Formula; Symmetry; Case; Theory; Remark; Result
monoclinic HfO₂; -; complex of a substitutional sulfur impurity at the oxygen site and the oxygen vacancy, first O site 3-coordinate by Hf, mean 2.08 Å, second O site 3-coordinate by Hf, mean 2.08 Å, spin-only moments 0 μB (charge +2) and 1 μB (charge +1), charge +1 in a higher-lying local minimum; r2SCAN meta-GGA; it has rearranged away from the named sites; "mass-weighted lattice relaxation ΔQ between the +2 and +1 charge states 4.10 amu^½ Å; largest atomic displacement between the +2 and +1 charge states 0.29 Å"
α-Al₂O₃; -; copper interstitial, total magnetic moment 1 μB for q = 0 and 0 μB for q = -1, metastable configuration at q = 0; r2SCAN meta-GGA; one charge is never the lowest (negative U); "mass-weighted lattice relaxation ΔQ between the 0 and -1 charge states 4.18 amu^½ Å; largest atomic displacement between the 0 and -1 charge states 0.66 Å"
diamond cubic Si; Fd3̄m; complex of a substitutional arsenic atom and a fluorine interstitial, M_tot = 0 μ_B at q = +2, M_tot = 1 μ_B at q = +1; DD-r2SCAN; "one charge is never the lowest (negative U); the pair isn't bound at some charges"; "mass-weighted lattice relaxation ΔQ between the +2 and +1 charge states 1.71 amu^½ Å; largest atomic displacement between the +2 and +1 charge states 0.21 Å"